First-principles data

When PdPt3Se4S4 (P-1) is calculated with DFT-PBEsol, the enthalpy of formation is -0.29 eV atom⁻¹.
We ran DFT-PBEsol on In6WO12 (R-3) (remark: doubtful: it includes the strain energy of another functional's geometry) and found that its enthalpy of formation is -1.77 eV atom⁻¹.
When Nb2CN (Pmmn) is calculated with DFT-PBEsol, the enthalpy of formation is -0.94 eV atom⁻¹.
We ran MACE-MPA-0 (machine-learned potential) on Mg4ZnO5 (C2/m) and found that its enthalpy of formation is -2.56 eV atom⁻¹.
We ran PBE+D3(BJ) on NbWSe4 (Cm) and found that its enthalpy of formation is -0.71 eV atom⁻¹.
When PdNiTe4 (C2/m) is calculated with DFT-PBE, the enthalpy of formation is -0.28 eV atom⁻¹.
When TaNbO5 (P2_1/m) is calculated with DFT-PBE (remark: doubtful: it includes the strain energy of another functional's geometry), the enthalpy of formation is -2.80 eV atom⁻¹.
We ran rSCAN on Sc2AlN3 (P2/m) and found that its enthalpy of formation is -1.86 eV atom⁻¹.